Computed values

LAK on r2SCAN geometries predicts that an O atom (bonded to 3 Ga; 2.85 Å from the defect) at an O vacancy holding one H (charge -1; as H on metal; the missing O was bonded to 3 Ga; nearest metals Ga at 1.6 Å, Ga at 1.9 Å, Ga at 2.4 Å, Ga at 3.2 Å and Ga at 3.5 Å) in amorphous Ga2O3 (remark: such values missed their lab check; a learned potential made the glass; metals trap two of the electrons, and in HSE06 such forms are almost never as stable as charge +1) has a ¹⁷O quadrupolar coupling constant C_Q of 5.04 MHz.